| compound | symmetry | method | theoretical E_g [eV] |
|---|---|---|---|
| Ti2GeN | P63/mmc, No. 194 | HSE06 | 0.00 |